Calculated properties

With MACE-MPA-0 (machine-learned potential), we obtain for GaP (gallium(III) phosphide) (R-3m) (+3.6% biaxial strain in the (0001) plane, other dimensions held) a ΔE vs. the undeformed cell of 27.95 meV/atom and a mean biaxial stress (tension positive) of 5.250 GPa.